crystal  symmetry  system  method  remark  result
hexagonal Y3Sc3RhSi2  P-62m, #189  -  PET-OMAD-S (machine-learned potential)  -  bulk modulus 76 GPa
tetragonal Zr2TiGeO8  I-4, #82  antimony-for-germanium substitution, 1 out of 4  PBEsol  -  substitution energy 2.94 eV
Ca8PtIn2  C2/m  (001) surface, 20.2 Å film  SevenNet-0 (machine-learned potential)  -  surface energy 0.40 J/m²
IrRuRh4Ni2Al8  Imm2  -  PBEsol  -  formation energy -0.90 eV per atom
Sc4SiS3  I4/mmm  Te substituting for S (site 1 of 2), 1 in 12  LDA  -  density of states within about 0.4 eV of the Fermi level 0.395 states/eV per atom
monoclinic Nb6CP2  C2/m, #12  neutral niobium vacancy (3-fold site), 27-atom cell, chemical potentials of the pure elements  optB88-vdW  doubtful: it includes the strain energy of another functional's geometry  formation energy 2.76 eV
monoclinic MnAu6Cd2  C2/m, #12  -  PBEsol  not the ground state  density 15.72 g/cm³; mean distance to the nearest neighbour 2.826 Å; lattice constant a 9.375 Å; lattice constant b 4.026 Å; lattice constant c 8.759 Å; β of the conventional cell 111.0 °
Au3TaSe4  P-43m  -  PBEsol  doubtful  static dielectric constant 9.3
TaWC2  -  thin (11-20)-oriented layer, ≈7 Å thick, Ta → Nb substitution at the outermost Ta sites  HSE06  -  computed band gap 0.00 eV
monoclinic HfTiN  C2/m, #12  -  MS-B86bl  -  computed band gap 0.00 eV
Ba2Pd4As3Bi  C222  Cu substituting for Pd (site 2 of 3), 1 in 12  PBEsol  -  density of states within about 0.4 eV of the Fermi level 0.512 states/eV per atom
monoclinic Ag2Zn3Ga2(100) surface  C2/m, #12  4.3 Å thick film  r2SCAN  -  mean distance to the nearest neighbour 2.661 Å; distance between the film's outermost nuclei 2.961 Å; shortest distance between two atoms 2.532 Å